compound  space group  theory  atomic volume [Å³ per atom]
Al2LuN3  #44  AM05  12